1. complex of one oxygen vacancy and 2 hydrogen atoms near the a-Al2O3/a-InGa3Zn2O8 interface, 4.9 Å into the a-InGa3Zn2O8 from interface 1: hybrid DFT (HSE06) (remark: one site in one model; the passivant doesn't stay bonded at the defect; not checked against measurements) dissociation energy into 2 separate interstitial H atoms 5.5 Å into amorphous InGa3Zn2O8 (positive if bound), Fermi level at the conduction band minimum of amorphous InGa3Zn2O8 -0.48 eV